When NaBaHfBiO6 (F-43m) (-2.25% uniaxial strain along [110], other dimensions held) is calculated with DFT (PBE) (remark: doubtful), the effective mass of electrons is 0.36 m_0. When H12CuSnN2O6 (No. 2) (biaxially strained by +3% in the (100) plane) is calculated with PBEsol+D3, the effective mass of electrons is 3.43 m_0. We ran optB88-vdW on ZnSn3O4 (No. 99) and found that its effective mass of electrons is 0.53 m_0. We ran DFT (PBEsol) on rock-salt TlBr and found that its effective mass of electrons is 0.29 m_0. In experiments on TlBr (cubic, Pm-3m), the electron mass is 0.5 m_e (polaron). When ZrWO5 (No. 31) (biaxially strained by +1.2% in the (010) plane) is calculated with vdW-DF-cx, the effective mass of electrons is 0.60 m_0. We ran DFT (r2SCAN) on CaCdF4 (No. 65) and found that its effective mass of electrons is 0.57 m_0. When Pb4Sn2Bi2O13 (Imm2) is calculated with optB88-vdW, the effective mass of electrons is 0.83 m_0. We ran r2SCAN+rVV10 on NaCl-type CsF (external pressure of 3 GPa) and found that its effective mass of electrons is 0.55 m_0. We ran DFT-LDA on chalcopyrite AgAlSe2 (No. 122) and found that its effective mass of electrons is 0.11 m_0. When ZnSiSe3 (No. 8) is calculated with rVV10 (remark: doubtful), the effective mass of electrons is 0.35 m_0. When SiC (No. 156) (external pressure of 4.5 GPa) is calculated with PBE+D3, the effective mass of electrons is 0.35 m_0. Measurements on SiC (α, P63mc) at ambient pressure find an electron mass of 0.6 m_e (averaged effective mass). We ran DFT (PBEsol) on PbCdSSe (R3m) (at 1 GPa) and found that its effective mass of electrons is 0.21 m_0. When a 2D sheet of Bi2BrICl4 (+1% in-plane biaxial strain) is calculated with DFT (PBEsol), the effective mass of electrons is 0.70 m_0. We ran DFT-LDA on Pb3ZrTi2O9 (Pmm2) (-1.5% biaxial strain in the (100) plane) (remark: doubtful) and found that its effective mass of electrons is 0.95 m_0. When α-LiH2N ([001]–[110] shear strain: +0.75%) is calculated with DFT (PBEsol), the effective mass of electrons is 0.55 m_0. When Al5P3As2 (I-4m2) is calculated with DFT (PBEsol) (remark: doubtful), the effective mass of electrons is 0.36 m_0. We ran DFT (r2SCAN) on Sn3Ge2SiN8 (No. 6) and found that its effective mass of electrons is 0.21 m_0. When a 2D sheet of Mo3S5Te is calculated with DFT (PBE), the effective mass of electrons is 0.49 m_0. We ran DFT (r2SCAN) on SrReH9 (P63/mmc) and found that its effective mass of electrons is 1.38 m_0. When MgCdZnTe3 (No. 156) (biaxially strained by +1% in the (0001) plane) is calculated with DFT (PBE), the effective mass of electrons is 0.10 m_0. We ran DFT-LDA on SnGe2SiO8 (No. 44) (external pressure of 4 GPa) and found that its effective mass of electrons is 0.29 m_0. We ran DFT (PBEsol) on GeSi3 (No. 156) (biaxially strained by -1.2% in the (0001) plane) (remark: doubtful: the gap is so narrow that the bands may be inverted) and found that its effective mass of electrons is 0.27 m_0. We ran GLLB-SC on Pb3HfZrTiO9 (No. 156) (biaxially strained by +2% in the (0001) plane) and found that its effective mass of electrons is 0.61 m_0. We ran DFT (PBE) on Ge2ZrTiO6 (No. 25) and found that its effective mass of electrons is 0.44 m_0. When Se (No. 152) is calculated with DFT (PBE) (remark: doubtful: it relaxed to a cell whose proportions differ from the given one's by over 8%), the effective mass of electrons is 0.25 m_0. When Pb6SiO8 (P63mc) is calculated with DFT (r2SCAN), the effective mass of electrons is 0.42 m_0. When Ga5InN6 (No. 156) (biaxially strained by -0.5% in the (0001) plane) is calculated with DFT (PBE), the effective mass of electrons is 0.12 m_0. We ran DFT (PBEsol) on Sc2InN3 (P-3m1) (+2% biaxial strain in the (10-10) plane, other dimensions held) (remark: doubtful) and found that its effective mass of electrons is 0.51 m_0. When SrPbTi2O6 (No. 25) (+2.4% uniaxial deformation along [010]) is calculated with DFT (PBE) (remark: doubtful), the effective mass of electrons is 0.89 m_0. When Na3V6N11 (P4bm) (+3.6% biaxial strain in the (100) plane) is calculated with DFT (PBEsol), the effective mass of electrons is 1.61 m_0. When In2AlPAs2 (P3m1) is calculated with DFT (PBEsol), the effective mass of electrons is 0.04 m_0. We ran LAK on Y4AlGaN6 (No. 8) (constrained to the In4AlGaN6 lattice) and found that its effective mass of electrons is 0.36 m_0.